r²SCAN+rVV10 gives a free-standing 2D crystal of SnHfO3 in R-3, #148 (1 monolayer) (remark: doubtful) an electron effective mass m* of 3.56 m_e.
PBE+D3(BJ) gives SnGeSiN4 in P21/m, #11 an electron effective mass m* of 0.29 m_e.
r²SCAN+D3(BJ) gives BiSbSe2Te in R3m, #160 an electron effective mass m* of 0.15 m_e.
PBEsol gives a free-standing 2D crystal of Sn2ZrPtS4Se4 an electron effective mass m* of 0.39 m_e.